| Crystal | Symmetry | System | Theory | Remark | Result |
|---|---|---|---|---|---|
| tetragonal americium oxychloride | P4/nmm, no. 129 | +1.5% uniaxial strain parallel to [110] | r²SCAN | - | net spin moment 2.00 μB/atom |
| monoclinic SeTe | C2/m, no. 12 | - | r2SCAN+D3(BJ) | - | average first-shell bond length around the Te site 2.828 angstrom |
| trigonal In$_{6}$As$_{5}$Sb | P3m1, no. 156 | - | GGA-PBEsol | without LO-TO splitting | highest-frequency Γ mode without LO–TO splitting 220 1/cm |
| orthorhombic Y$_{2}$LaCaTe$_{4}$ | Imma, no. 74 | Imma ordered phase, 62% dissimilar pairs | TM | - | volume per atom 30.4 Å3/atom |
| Cs2KInH4 | Cm | - | GGA-PBEsol | - | heat of formation -0.17 eV/atom |
| rhombohedral COSe | R3m, no. 160 | +4.5% isotropic strain within the (10-10) plane | DD-r2SCANH | - | theoretical E$_{g}$^dir 7.856 eV |
| trigonal HgAsSb | P3m1, no. 156 | - | AM05 | - | volume per atom 25.1 Å3/atom |
| ilmenite-type CuVO3 | R-3 | - | HSE | - | absorption edge at α = 10 μm⁻¹ 1.903 eV; R(589 nm) 39.32 %; n at 589 nm 3.941; imaginary refractive index (589 nm) 1.252; n at 193 nm 1.585; imaginary refractive index (193 nm) 1.356 |
| tetragonal Al$_{3}$CuP$_{2}$Te$_{2}$ | P-4m2, no. 115 | - | MACE-MPA-0 (machine-learned potential) | - | stiffness matrix element C44 34.70 GPa; isotropic Poisson ratio (VRH) 0.316; v$_{L}$ (polycrystal) 5.123 km/s; speed of sound (shear waves, polycrystal) 2.657 km/s; Debye characteristic temperature from elastic data 306.2 K |
| PtRhCo8 | P4/m | +2% biaxial strain in the (001) plane | PBEsol+DMFT | - | maximum PM-phase persistent d-shell moment 1.006 μ_B; max. instantaneous d moment 1.708 μ_B; quasiparticle mass renormalisation 2.673 |
| BaSeBr | Immm | - | PET-OMAD-S (machine-learned potential) | - | heat of formation -1.86 eV/atom |
| tetragonal Ga$_{3}$Co$_{4}$Mo | I4/mmm, no. 139 | - | mBEEF | - | net spin moment 0.42 μB/atom |
| cubic Al$_{3}$Pu | Pm-3m, no. 221 | - | rVV10 | - | volume per atom 19.4 Å3/atom |
| orthorhombic CuMoTi$_{6}$ | Pmmm, no. 47 | - | MACE-MPA-0 (machine-learned potential) | - | total-energy difference E − E(ordered I4/mmm) 7.206 meV per atom |
| monoclinic hafnium sesquioxide | C2/m, no. 12 | +0.75% uniaxial strain parallel to [010] | PET-OMAD-S (machine-learned potential) | - | volume per atom 12.6 Å3/atom |
| CaIrO3-type magnesium metagermanate | - | +1% isotropic strain within the (100) plane | rigid-ion Morse (force field) | - | E(ε) − E(0) 2.338 meV per atom; mean biaxial stress (tension positive) 3.911 GPa |
| monoclinic Co$_{5}$MoTaW | Cm, no. 8 | - | HSE | - | theoretical band gap E$_{g}$ 0.00 eV |
| orthorhombic ordered In$_{0.6}$Al$_{0.4}$P$_{0.8}$As$_{0.2}$ | Imm2, no. 44 | - | PET-OMat-S (machine-learned potential) | - | VRH shear modulus G 35.35 GPa; E$_{Hill}$ 89.76 GPa; isotropic Poisson ratio (VRH) 0.270; estimated Vickers hardness (empirical correlation) 5.337 GPa; v$_{L}$ (polycrystal) 5.269 km/s; speed of sound (shear waves, polycrystal) 2.958 km/s |
| monoclinic AlAg$_{3}$Co$_{4}$ | Cm, no. 8 | - | MACE-MPA-0 (machine-learned potential) | - | volume per atom 14.0 Å3/atom |
| rhombohedral ZnRh$_{3}$Ca$_{2}$ | R-3m, no. 166 | under uniaxial strain of +2% in the [0001] direction, other dimensions fixed | SOGGA | - | theoretical band gap E$_{g}$ 0.00 eV |
| trigonal WNb$_{2}$Si$_{3}$C$_{6}$ | P3m1, no. 156 | under uniaxial strain of +2% in the [1-100] direction, other dimensions fixed | r²SCAN | - | mean nearest-neighbour distance 1.961 angstrom; shortest bond length from Si to its first coordination sphere 1.913 angstrom; longest Si bond length in the first coordination shell 1.961 angstrom |
| trigonal ordered Cd$_{0.375}$Zn$_{0.625}$S$_{0.5}$Se$_{0.5}$ | P3m1, no. 156 | under an applied pressure of 4 GPa | r²SCAN | - | effective mass of electrons 0.17 mₑ |
| PtAu2AgIn2 | R3m | at 6 GPa | BLYP | - | theoretical band gap E$_{g}$ 0.00 eV |
| FrCsNaSb | P-3m1 | - | GGA-PBEsol | - | heat of formation -0.40 eV/atom |